DFT results

Mn5Ga2Ge [I-4m2]
functional: PET-OMat-S (machine-learned potential)
remark: not the ground state
arithmetic mean of the Voigt and Reuss shear moduli: 81.09 GPa
Hill Young's modulus EH: 204.3 GPa
maximum zone-centre phonon frequency ω_max of the modelled cell: 288.0 cm-1
Hill-averaged Poisson ratio: 0.260
longitudinal wave velocity of the polycrystalline aggregate: 5.593 km s⁻¹
aggregate shear-wave velocity VS: 3.186 km s⁻¹

CsMg3ZnBiAs2 [Pmm2, #25]
functional: PET-OMat-S (machine-learned potential)
arithmetic mean of the Voigt and Reuss shear moduli: 12.52 GPa
Hill Young's modulus EH: 31.48 GPa
Hill-averaged Poisson ratio: 0.257
longitudinal wave velocity of the polycrystalline aggregate: 2.927 km s⁻¹
aggregate shear-wave velocity VS: 1.673 km s⁻¹
elastic Debye temperature θD: 179.7 K

NiPd5 [C2/m, #12]
functional: MACE-MPA-0 (machine-learned potential)
arithmetic mean of the Voigt and Reuss shear moduli: 51.61 GPa
Hill Young's modulus EH: 139.2 GPa
Hill-averaged Poisson ratio: 0.348
longitudinal wave velocity of the polycrystalline aggregate: 4.476 km s⁻¹
aggregate shear-wave velocity VS: 2.160 km s⁻¹
elastic Debye temperature θD: 294.5 K

CsInI3 [R-3, #148]
functional: SevenNet-l3i5 (machine-learned potential)
arithmetic mean of the Voigt and Reuss shear moduli: 3.76 GPa
Hill Young's modulus EH: 9.90 GPa
C11: 14.19 GPa
C12: 5.95 GPa
C13: 7.47 GPa
C33: 10.68 GPa

MgBe3SeTe3 [R3m, #160]
functional: PET-MAD-S 1.6+D3(BJ) (machine-learned potential)
arithmetic mean of the Voigt and Reuss shear moduli: 30.12 GPa
Hill Young's modulus EH: 76.25 GPa
C11: 102.0 GPa
C12: 31.89 GPa
C13: 25.93 GPa
C33: 117.0 GPa

ordered HgSe0.125Te0.875 [Fmm2, #42]
functional: Stillinger-Weber (force field)
arithmetic mean of the Voigt and Reuss shear moduli: 14.84 GPa
Hill Young's modulus EH: 39.95 GPa
Hill-averaged Poisson ratio: 0.346
longitudinal wave velocity of the polycrystalline aggregate: 2.789 km s⁻¹
aggregate shear-wave velocity VS: 1.352 km s⁻¹
elastic Debye temperature θD: 141.1 K

Ti6Al2O [P-3m1, #164]
functional: MACE-MPA-0 (machine-learned potential)
remark: doubtful: the cell is unstable against strain in DFT
arithmetic mean of the Voigt and Reuss shear moduli: 72.37 GPa
Hill Young's modulus EH: 187.9 GPa
C11: 239.7 GPa
C12: 124.0 GPa
C13: 96.01 GPa
C33: 286.8 GPa

K2TlInSb2 [Cm, #8]
functional: PET-MAD-S 1.6 (machine-learned potential)
arithmetic mean of the Voigt and Reuss shear moduli: 8.70 GPa
Hill Young's modulus EH: 22.79 GPa
Hill-averaged Poisson ratio: 0.309
longitudinal wave velocity of the polycrystalline aggregate: 2.572 km s⁻¹
aggregate shear-wave velocity VS: 1.352 km s⁻¹
elastic Debye temperature θD: 134.8 K

lead(II) oxide [Fm-3m, #225]
functional: r2SCAN
arithmetic mean of the Voigt and Reuss shear moduli: 40.60 GPa
Hill Young's modulus EH: 107.2 GPa
C11: 176.8 GPa
C12: 60.95 GPa
C44: 31.89 GPa
Hill-averaged Poisson ratio: 0.321

Nb2Co8NiTi [P3m1, #156]
functional: SevenNet-0 (machine-learned potential)
arithmetic mean of the Voigt and Reuss shear moduli: 45.83 GPa
Hill Young's modulus EH: 127.5 GPa
C11: 278.2 GPa
C12: 166.4 GPa
C13: 147.5 GPa
C33: 271.9 GPa

AgHg2GaSe2S2 [P1, #1]
functional: PET-OMAD-S (machine-learned potential)
arithmetic mean of the Voigt and Reuss shear moduli: 16.45 GPa
Hill Young's modulus EH: 44.99 GPa
Hill-averaged Poisson ratio: 0.367
longitudinal wave velocity of the polycrystalline aggregate: 3.412 km s⁻¹
aggregate shear-wave velocity VS: 1.563 km s⁻¹
elastic Debye temperature θD: 180.1 K

Ni2SiSe4 [Fd-3m]
functional: PET-OMat-S (machine-learned potential)
arithmetic mean of the Voigt and Reuss shear moduli: 24.44 GPa
Hill Young's modulus EH: 66.38 GPa
C11: 96.77 GPa
C12: 68.30 GPa
C44: 35.11 GPa
Hill-averaged Poisson ratio: 0.358

Sr3SnTe4 [Pmm2]
functional: PET-OMat-S (machine-learned potential)
arithmetic mean of the Voigt and Reuss shear moduli: 18.01 GPa
Hill Young's modulus EH: 45.17 GPa
Hill-averaged Poisson ratio: 0.254
longitudinal wave velocity of the polycrystalline aggregate: 3.310 km s⁻¹
aggregate shear-wave velocity VS: 1.900 km s⁻¹
elastic Debye temperature θD: 188.4 K

ordered Zr0.75Ti0.25Sb [P-6m2, #187], P-6m2 ordered phase, 50% dissimilar pairs
functional: MACE-MPA-0 (machine-learned potential)
arithmetic mean of the Voigt and Reuss shear moduli: 50.58 GPa
Hill Young's modulus EH: 128.6 GPa
maximum zone-centre phonon frequency ω_max of the modelled cell: 213.7 cm-1
total-energy difference E − E(ordered P3m1): -0.090 meV/atom
Hill-averaged Poisson ratio: 0.271
longitudinal wave velocity of the polycrystalline aggregate: 4.780 km s⁻¹

ordered Cs1.5Rb0.5PdH2 [Amm2, #38]
functional: PET-MAD-S 1.6+D3(BJ) (machine-learned potential)
arithmetic mean of the Voigt and Reuss shear moduli: 7.04 GPa
Hill Young's modulus EH: 18.39 GPa
Hill-averaged Poisson ratio: 0.306
longitudinal wave velocity of the polycrystalline aggregate: 2.321 km s⁻¹
aggregate shear-wave velocity VS: 1.227 km s⁻¹
elastic Debye temperature θD: 139.9 K

InGa4P4Sb [R3m]
functional: PET-OMAD-S (machine-learned potential)
arithmetic mean of the Voigt and Reuss shear moduli: 29.57 GPa
Hill Young's modulus EH: 77.41 GPa
C11: 116.8 GPa
C12: 45.64 GPa
C13: 36.34 GPa
C33: 137.5 GPa

LiCd2GaS4 [I-42m]
functional: MACE-MPA-0+D3(BJ) (machine-learned potential)
arithmetic mean of the Voigt and Reuss shear moduli: 18.49 GPa
Hill Young's modulus EH: 49.49 GPa
C11: 66.05 GPa
C12: 41.30 GPa
C13: 45.16 GPa
C33: 63.47 GPa

ordered LiCdP0.5Sb0.5 [R3m, #160]
functional: BEEF-vdW
arithmetic mean of the Voigt and Reuss shear moduli: 22.69 GPa
Hill Young's modulus EH: 57.66 GPa
C11: 72.10 GPa
C12: 28.55 GPa
C13: 23.25 GPa
C33: 83.00 GPa

Si2CAs4 [Aea2, #41]
functional: PET-OMat-S (machine-learned potential)
arithmetic mean of the Voigt and Reuss shear moduli: 8.43 GPa
Hill Young's modulus EH: 22.59 GPa
Hill-averaged Poisson ratio: 0.340
longitudinal wave velocity of the polycrystalline aggregate: 3.110 km s⁻¹
aggregate shear-wave velocity VS: 1.530 km s⁻¹
elastic Debye temperature θD: 176.7 K

InHO [P-1, #2]
functional: vdW-DF2
arithmetic mean of the Voigt and Reuss shear moduli: 9.58 GPa
Hill Young's modulus EH: 25.24 GPa
Hill-averaged Poisson ratio: 0.318

K5AgO2Se [P4/mmm], on the lattice of K5AgO2Po
functional: PET-MAD-S 1.6 (machine-learned potential)
arithmetic mean of the Voigt and Reuss shear moduli: 9.37 GPa
Hill Young's modulus EH: 24.15 GPa
C11: 35.30 GPa
C12: 5.87 GPa
C13: 11.36 GPa
C33: 46.10 GPa

Ti2Ru2In [P4/mbm]
functional: PET-OMat-S (machine-learned potential)
arithmetic mean of the Voigt and Reuss shear moduli: 33.09 GPa
Hill Young's modulus EH: 92.33 GPa
C11: 189.4 GPa
C12: 154.3 GPa
C13: 91.21 GPa
C33: 269.6 GPa

Pb6S2SeTe3 [C2/m, #12]
functional: SevenNet-0 (machine-learned potential)
arithmetic mean of the Voigt and Reuss shear moduli: 18.18 GPa
Hill Young's modulus EH: 47.46 GPa
Hill-averaged Poisson ratio: 0.305
longitudinal wave velocity of the polycrystalline aggregate: 2.898 km s⁻¹
aggregate shear-wave velocity VS: 1.535 km s⁻¹
elastic Debye temperature θD: 161.4 K

Mo2Co2Al [Immm, #71]
functional: EAM (force field)
remark: doubtful: the cell is unstable against strain in DFT
arithmetic mean of the Voigt and Reuss shear moduli: 58.96 GPa
Hill Young's modulus EH: 160.4 GPa
Hill-averaged Poisson ratio: 0.360
longitudinal wave velocity of the polycrystalline aggregate: 5.899 km s⁻¹
aggregate shear-wave velocity VS: 2.757 km s⁻¹
elastic Debye temperature θD: 379.7 K